{"compound": "FeCo2NiB4", "space_group": "Pm", "system": "-1.5% biaxial strain in the (100) plane", "method": "PBE", "largest Ni–ligand distance in the first coordination shell [Å]": 2.146, "strain perpendicular to the (100) plane [%]": 1.359}
{"compound": "Fe₂CoNiB₂", "space_group": "Pma2", "method": "PBEsol", "largest Ni–ligand distance in the first coordination shell [Å]": 2.672}
{"compound": "MnP-type nickel monosilicide", "space_group": "Pnma", "system": "uniaxial strain ε = +1.2% along [001]", "method": "PBE", "largest Ni–ligand distance in the first coordination shell [Å]": 2.719, "average strain perpendicular to the loading direction [%]": -0.403}
{"compound": "NiCu₂Al", "space_group": "P2/m", "system": "biaxially strained by -0.5% in the (001) plane", "method": "PBE", "largest Ni–ligand distance in the first coordination shell [Å]": 2.716}
{"compound": "Ni3B", "space_group": "Pnma", "system": "at 6 GPa", "method": "r2SCAN", "largest Ni–ligand distance in the first coordination shell [Å]": 2.016, "volume change [%]": -2.261}
{"compound": "Sr₃Ni₂O₅", "space_group": "Immm", "method": "PBE", "largest Ni–ligand distance in the first coordination shell [Å]": 1.947}
{"compound": "Fe2PtPdNi8", "space_group": "P2/m", "system": "+3% biaxial strain in the (001) plane", "method": "PBE", "largest Ni–ligand distance in the first coordination shell [Å]": 2.779, "strain perpendicular to the (001) plane [%]": -2.116}
{"compound": "PtNiSi2", "space_group": "Pmc21", "system": "+1.6% biaxial strain in the (010) plane", "method": "PBE", "largest Ni–ligand distance in the first coordination shell [Å]": 2.868, "strain perpendicular to the (010) plane [%]": -1.607}
{"compound": "CoNi₃Si₈", "space_group": "C2/m", "system": "biaxially strained by -1% in the (100) plane", "method": "PBEsol", "largest Ni–ligand distance in the first coordination shell [Å]": 2.347, "strain perpendicular to the (100) plane [%]": 0.629}
{"compound": "RuCoNiSi6", "space_group": "Imm2", "system": "at 8 GPa", "method": "PBEsol", "largest Ni–ligand distance in the first coordination shell [Å]": 2.316, "volume change [%]": -3.889}
{"compound": "CrFeNi₂", "space_group": "Pmmm", "method": "PBE", "largest Ni–ligand distance in the first coordination shell [Å]": 2.537}
{"compound": "CoNiB", "space_group": "Ima2", "system": "biaxially strained by -1.5% in the (001) plane", "method": "PBE", "largest Ni–ligand distance in the first coordination shell [Å]": 2.677, "strain perpendicular to the (001) plane [%]": 1.530}
{"compound": "Fe3Ni5", "space_group": "Pmm2", "system": "-0.5% biaxial strain in the (001) plane", "method": "PBE", "largest Ni–ligand distance in the first coordination shell [Å]": 2.599, "strain perpendicular to the (001) plane [%]": 0.403}
{"compound": "FeCo₂NiB₂", "space_group": "Cm", "system": "+2% (001) biaxial strain, out-of-plane dimension fixed", "method": "PBE", "remark": "doubtful", "largest Ni–ligand distance in the first coordination shell [Å]": 2.735}
{"compound": "PtNiCu₂", "space_group": "C2/m", "system": "biaxially strained by +3% in the (010) plane", "method": "PBE", "largest Ni–ligand distance in the first coordination shell [Å]": 2.712, "strain perpendicular to the (010) plane [%]": -2.039}
{"compound": "Li2NiAlO4", "space_group": "C2/m", "system": "+1.5% biaxial strain in the (001) plane", "method": "PBEsol", "largest Ni–ligand distance in the first coordination shell [Å]": 1.986, "strain perpendicular to the (001) plane [%]": -0.939}
{"compound": "Ni₃Al₄", "space_group": "C2/m", "system": "uniaxial strain ε = -0.8% along [100]", "method": "PBEsol", "largest Ni–ligand distance in the first coordination shell [Å]": 2.493, "average strain perpendicular to the loading direction [%]": 0.314}
{"compound": "NiCu", "space_group": "Cmmm", "system": "at a pressure of 9 GPa", "method": "PBE", "largest Ni–ligand distance in the first coordination shell [Å]": 2.896, "volume change [%]": -4.623}
{"compound": "TiNiGe", "space_group": "Pnma", "method": "PBEsol", "largest Ni–ligand distance in the first coordination shell [Å]": 2.956}
{"compound": "YNiC₂", "space_group": "Amm2", "system": "biaxially strained by -3% in the (001) plane", "method": "r2SCAN", "largest Ni–ligand distance in the first coordination shell [Å]": 1.984, "strain perpendicular to the (001) plane [%]": 2.208}
{"compound": "Zr2CoNiSi4", "space_group": "Pm", "system": "+1.5% biaxial strain in the (001) plane", "method": "PBEsol", "largest Ni–ligand distance in the first coordination shell [Å]": 2.662, "strain perpendicular to the (001) plane [%]": -1.147}
{"compound": "IrNi₇Ge₂Si₆", "space_group": "Pm", "system": "biaxially strained by +3% in the (001) plane", "method": "PBE", "largest Ni–ligand distance in the first coordination shell [Å]": 2.938, "strain perpendicular to the (001) plane [%]": -3.012}
{"compound": "MnCoNi₂", "space_group": "Pmm2", "system": "biaxially strained by -1.5% in the (001) plane", "method": "PBEsol", "largest Ni–ligand distance in the first coordination shell [Å]": 2.491, "strain perpendicular to the (001) plane [%]": 1.589}
{"compound": "Fe₃Pt₆Ni₂Ag", "space_group": "C2/m", "system": "biaxially strained by -2.4% in the (010) plane", "method": "PBE", "largest Ni–ligand distance in the first coordination shell [Å]": 2.835, "strain perpendicular to the (010) plane [%]": 2.367}